Calculations on a full inhibitor layer of hexanethiol (bound by HexSH → C6H13S* + ½ H2) on bare (110) face of tungsten (1.48 nm² supercell, coverage of 6.1 molecules/nm²) with r²SCAN+rVV10 yield a mean length of the S-W bonds to the surface of 2.48 Å, a mean Bader charge of a molecule's largest adsorbed fragment of -0.63 e and a change in the cell's dipole moment from the uninhibited surface (positive if its positive end points outward) of 2.02 e Å.